First-principles data

1. O interstitial in 10:1:1 (In:Ga:Zn) amorphous In-Ga-Zn oxide, at a site where it rests at charge 0 as a peroxide ion, with O bonded to In at 2.12 Å, Ga at 2.15 Å, and O bonded to In at 2.17 Å, In at 2.18 Å: DFT-HSE06 (remark: a learned potential made the glass; not checked against measurements, and a related check on crystals missed; the RPA puts such levels lower in energy; one site in one model) transition level below conduction band (0/-2) 0.62 eV
2. anatase TiO2 with 1 Zr for Ti in 16 formula units, stress-free, space group P-4m2, the ideal anatase cell's axes a ≤ b, single domain at 0 K and fixed strain: DFT (LDA) (remark: the same calculation in r2SCAN+rVV10 missed its lab check) mean static permittivity 46.7, static permittivity along a 56.8, static permittivity along b 56.8, static permittivity along c 26.3
3. AlH(CH3)Br(ads) → AlHBr(ads) + CH3(ads) on γ-TiAl(110) with Al termination: optB88-vdW//rev-vdW-DF2 (remark: this method puts whole depositions too far uphill) reaction energy (each species adsorbed separately) 0.38 eV
4. amorphous InGaZnO4 cooled from the melt at 270 K/ps, O atom (bonded to 1 In and 3 Zn; 2.79 Å from the defect) at an O vacancy holding one H (charge -1; as H on metal; the missing O was bonded to 2 In, 1 Ga and 1 Zn; nearest metals Ga at 1.8 Å, Zn at 1.9 Å, In at 2.3 Å, In at 3.5 Å and In at 3.6 Å): LAK on r2SCAN geometries (remark: such values missed their lab check; a learned potential made the glass; metals trap two of the electrons, and in HSE06 such forms are almost never as stable as charge +1; includes a lasting rearrangement of the glass; the sign means little, as η is near 1) quadrupole coupling C_Q of ¹⁷O 2.65 MHz
5. bare (0001) face of ruthenium, reaction [C5H5N]* + Ru(PhEt)(Et-chd) → [C5H5N]Ru(PhEt)* + Et-chd (Ru(PhEt)(Et-chd) = (1-ethyl-1,4-cyclohexadiene)(ethylbenzene)ruthenium) at a full inhibitor layer of pyridine (bound by pyridine → pyridine*; 2.5 per nm²), 1.57 nm² cell, gas at 10 Pa: transition-state theory on optB88-vdW//r2SCAN+rVV10 (remark: not checked against measurements; from a constrained structure, not a true saddle; with estimated vibrations) Arrhenius activation energy of the reaction from the adsorbed state (250 °C) 2.04 eV, log10 of the rate constant of the reaction from the adsorbed state in s⁻¹ (250 °C) -4.6, log10 of the reaction probability per collision (250 °C) -13.1
6. single Ta atom on freestanding monolayer h-BN with one B vacancy, where it lands, in a periodic sheet of 71 atoms: HSE06+rVV10 on r2SCAN+rVV10 geometries highest filled level relative to the vacuum (on the atom's side) -3.85 eV, lowest empty level relative to the vacuum (on the atom's side) -2.17 eV
7. Zn0.67Mg0.33O (wurtzite, [V_O] = 6.25% of O sites, uncompensated), stress-free, one quasi-random Zn32Mg16O45 cell: DFT-HSE06 (remark: not checked against measurements) lattice constant a 3.230 Å, lattice constant c 5.133 Å
8. Hf1 O4 Si1 in I4_1/amd, B substitutional on Si, charge 0, spin 1/2, about Cs symmetry: DD-PBE0 on HSE06 geometries net spin on all the B atoms -0.01 electrons, net spin on all the Hf atoms -0.02 electrons, net spin on all the O atoms 1.03 electrons, net spin on all the Si atoms 0.00 electrons
9. (20-25)[1-210] symmetric tilt grain boundary in hcp Zr: DFT-r2SCAN (remark: not checked against measurements; r2SCAN puts another bulk phase lower; the work of separation may be too high; may depend on the cell's size) work of separation 3.17 J/m²
10. AlMeCl2 adsorbed on hydroxylated α-Al2O3(0001), with 15.3 bridging OH per nm², coverage 0.73 per nm², intact: r2SCAN+rVV10 deformation energy of the surface 0.76 eV, deformation energy of the adsorbate 0.87 eV, interaction energy of the deformed adsorbate and surface -3.90 eV, nonlocal dispersion term of the adsorption energy -0.38 eV
11. O2 Si1 in P3_121, α-quartz structure, in tension along [2-1-10], other stresses relaxed: DFT-r2SCAN (remark: on a k-mesh that may miss the band edges) calculated band gap (at 27.5% tensile strain) 3.89 eV, calculated band gap (at 30% tensile strain) 3.47 eV, calculated band gap (at 32.5% tensile strain) 3.06 eV
12. HfF4(100) carrying one additional HfF4 formula unit, reaction Hf* + 4 F* + 3 SiCl4(g) → HfFCl3(g) + 3 SiFCl3(g) at the added Hf atom (originally bonded to 6 F), 1.52 nm² cell: RPBE//r2SCAN+rVV10 (remark: r2SCAN+rVV10 missed its lab check on which materials etch) overall reaction energy per atom removed -0.85 eV
13. In1 S2 Ta1 in P-6m2, r2SCAN structure: DFT-PBEsol product ρλ of resistivity and mean free path (constant mean free path, along a) 19.0 ×10⁻¹⁶ Ω m², product ρλ of resistivity and mean free path (constant mean free path, along c) 34.9 ×10⁻¹⁶ Ω m², product ρλ of resistivity and mean free path (constant mean free path, from the conductivity's mean over directions) 22.4 ×10⁻¹⁶ Ω m²
14. beta-Ga2O3 in C2/m, K substitutional on Ga, on the 4i site with 6 O neighbours at a mean 2.00 Å, with the pure elements as reservoirs: DFT-HSE06 (remark: a lower state may be missing; not checked against measurements) formation energy with Fermi level in mid gap 6.43 eV, most stable charge with Fermi level in mid gap -2 e, formation energy with Fermi level at valence band top (charge -1) 9.04 eV, formation energy with Fermi level at valence band top (charge -2) 10.65 eV
15. CHC/Rh(211), 1.07 nm² cell: optB88-vdW//rev-vdW-DF2 mean formation energy per adsorbate (7.5 per nm², against CH4(g) and H2(g)) 2.43 eV
16. Cl-terminated Si(100)-(2×1), one Cl per dimer atom, etch step (*Si)GeCl3 + Cl(g) → *Si• + GeCl4(g) (Cl• breaking the last Ge-Si back bond, from the Ge side; once the site has reacted with 2 Cl2; Ge in place of the reacting Si atom), 1.18 nm² cell: transition-state theory on r2SCAN+rVV10 (remark: this method missed its lab check on barriers; a lower path may exist; includes the strain of a crowded layer; semilocal DFT tends to lower or remove radicals' barriers) log10 of the rate constant of crossing the barrier in s⁻¹ (from the adsorbed state, 25 °C) 5.0, log10 of the rate constant of crossing the barrier in s⁻¹ (from the adsorbed state, 250 °C) 8.1, log10 of the rate constant of crossing the barrier in s⁻¹ (from the adsorbed state, 600 °C) 9.8
17. gaseous MoO2Cl2(NMe3)⁺, doublet, in loosely held pieces, cation of: dichlorodioxo(trimethylamine)molybdenum: ωB97X-D3(BJ) Hirshfeld charge on the Mo atom 0.89 e, least positive Hirshfeld charge on one O atom -0.33 e, most positive Hirshfeld charge on one O atom -0.30 e, Hirshfeld charge on each Cl atom -0.09 e, Hirshfeld spin population on the Mo atom 0.00, lowest Hirshfeld spin population on one O atom 0.00
18. MoSi2 in I4/mmm, Ru on Mo's site at the stacking fault on (110), with a shift of 1/4[1-11]: DFT-r2SCAN Bader charge of Ru (on the site nearest the fault plane) -0.72 e, distance from Ru to its nearest atom (on the site nearest the fault plane) 2.585 Å, Bader charge of Ru (far from the fault) -0.69 e, distance from Ru to its nearest atom (far from the fault) 2.619 Å, relaxation volume (far from the fault) -2.0 Å³
19. N in place of O at the 180° domain wall on (010) in polar orthorhombic (Pca21) HfO2, with the tetragonal pattern reversed and the polar layers in register, which is locally Pbca, charge -1, defect at (0.25, 0.25, 0.25) of the non-polar parent's cell, 4-fold O site, one defect per 53 Å² of wall, wall moving with oxygen crossing the cation plane: HSE06 on r2SCAN+rVV10 geometries (remark: not checked against measurements) barrier for the same area of wall without the defect 0.930 eV
20. P21/c HfO2 with 12.5% of the cations replaced by Te, stress-free, one quasi-random Hf28Te4O64 cell: r2SCAN+rVV10 monoclinic angle 99.1 degrees, volume per cation site 35.13 Å³
21. non-crystalline Ga-Zn oxide of metal composition Ga:Zn = 1:5, O vacancy (charge +1; the missing O was bonded to 1 Ga and 2 Zn; nearest metals Ga at 1.7 Å, Zn at 1.9 Å, Zn at 2.0 Å, Ga at 3.1 Å and Zn at 3.2 Å): LAK on r2SCAN geometries (remark: not checked against measurements; a learned potential made the glass; this form is never the stable one in HSE06) standard deviation of the whole ESR pattern from In, Ga and H hyperfine splittings 56.3 mT, standard deviation of the whole ESR pattern from In, Ga and H hyperfine splittings (without the nucleus that adds most) 0.5 mT, participation ratio of the spin (as a share of a cell of about 150 atoms) 0.061
22. In dangling bond (backed by two As and one O) with added OH near the interface of HfO2 on In-terminated InAs(001), 0.2 Å into the InAs from interface 1, the upper cation-terminated (001) face of InAs against HfO2: HISS (remark: one site in one model; shallow levels aren't counted; a lower structure may be missing; the passivant also bonds to other atoms; a nearby site is lower; a lower state of another sort isn't counted) stable charge across the gap of InAs 0.00 e
23. BPSG oxide with atomic ratios B/Si = 3/14 and P/Si = 2/14 (simulation cell Si28B6P4O75), reaction B-O + HF → B-F + H-O of one molecule with one B-O bond, at one 1.35 Å bond picked for a low product, with the attacked B bonded to 3 O, and the leaving O to 1 B and 1 Si at an angle of 134° to the bond: r2SCAN+rVV10 (remark: barely checked against measurements; the glass is a bond-switching model; probably about 0.2 eV too low, to judge by coupled cluster on molecules; the attacked bond doesn't fully break) transition-state energy (relative to the free gas and the empty glass) 0.65 eV, activation barrier (from the molecule's lowest state beside the bond) 1.14 eV
24. bare (110) face of tungsten, reaction [S]* + TaCl5 → Cl* + [S]TaCl4* at a full inhibitor layer of butanethiol (bound by BuSH → C4H9* + S* + ½ H2; 2.7 per nm²), 1.48 nm² cell: optB88-vdW//r2SCAN+rVV10 (remark: not checked against measurements; the separated products may be too high) reaction energy (from the separated reactants to the separated products) 2.96 eV